Y$_3$Fe$_8$Ni [No. 166] by r2SCAN with spin–orbit coupling -> magnetocrystalline anisotropy K -0.74 MJ/m³, anisotropy energy E$_{ani}$ -0.097 meV per magnetic atom, spin contribution to the magnetization 1.15 T
Cs$_3$B$_6$H$_{12}$Se$_4$Br [No. 186] by hybrid DFT (HSE06) -> calculated min. direct gap 5.66 eV, calculated band gap in the presence of spin-orbit coupling 5.52 eV
LiInNb3Cl9 [P-1] by DFT (r2SCAN) -> ratio of bulk to shear moduli (K/G) 1.91, longitudinal wave speed c$_L$ 3.18 km/s, shear sound velocity 1.77 km/s, mean sound velocity v$_m$ 1.97 km/s, T$_{Debye}$ 205 K, minimum phonon thermal conductivity 0.46 W/m·K
La$_6$GeSb$_2$S$_3$ [No. 12] by r2SCAN+rVV10 -> partial DOS of La 5d states at E$_F$ per eV and La atom 0.53, partial DOS of La 4f states at E$_F$ per eV and La atom 0.085, partial DOS of Ge 4s states at E$_F$ per eV and Ge atom 0.001, partial DOS of Ge 4p states at E$_F$ per eV and Ge atom 0.15, partial DOS of Sb 5s states at E$_F$ per eV and Sb atom 0.001, partial DOS of Sb 5p states at E$_F$ per eV and Sb atom 0.10
monoclinic Ac2 Er1 O6 Tb1 [No. 14] by r2SCAN shifted to the HSE06 gap (remark: 4f levels left out) -> threshold energy for direct absorption of 1 per micrometer 5.96 eV, calculated offset of the absorption onset above the band gap 0.19 eV, threshold energy for direct absorption of 10 per micrometer 6.55 eV, α$_{dir}$(589 nm) 0.00 per μm, η$_{max}$ of an ideal 0.5 μm thick solar cell (direct transitions only) 0.0 %
Hf$_2$C [No. 164] by DFT (r2SCAN) -> worst-axis resistivity scaling figure of merit ρ$_0$ × λ 25.4 ×10⁻¹⁶ Ω m²
C$_{10}$H$_{10}$Cl$_2$N$_6$O$_2$Zn [No. 11] by r2SCAN+rVV10 -> mean Zn Bader volume 11.7 Å3, mean C Bader volume 8.2 Å3, mean O Bader volume 16.9 Å3, mean N Bader volume 14.7 Å3, mean H Bader volume 4.6 Å3, mean Cl Bader volume 33.0 Å3
YRhNpO$_6$ [No. 163] by r2SCAN+U -> mean Y Bader volume 12.8 Å3, mean Rh Bader volume 11.5 Å3, mean Np Bader volume 14.0 Å3, mean O Bader volume 13.6 Å3